Task: estimate the r²SCAN result for GaAlAs2 (P-4m2) with O on 6.25% of the As sites (1.4×10²¹ cm⁻³) (ordered alloy, periodic array of neutral dopants, at the undoped r2SCAN lattice, site symmetry mm2) (remark: not checked against measurements; another form is close in energy, and other methods may prefer it).
Answer: mean bond distance between the oxygen atom and its first neighbours 2.418 angstrom, shortest nearest-neighbour bond length at the oxygen atom 1.748 angstrom, longest first-neighbour distance around the oxygen atom 3.088 angstrom, displacement Δr of O relative to the host lattice site 0.82 angstrom, magnetic moment per impurity atom 0.93 μB and average nearest-neighbor distance of the replaced atom in the undoped crystal 2.457 angstrom